DFT results

Calculations on Pt substituting for Pd in Heusler TiPd2Sn (space group Fm-3m) (1 in 16) with HSE yield a near-Fermi-level density of states (DOS, window half-width ≈ 0.4 eV) of 0.424 states/eV per atom.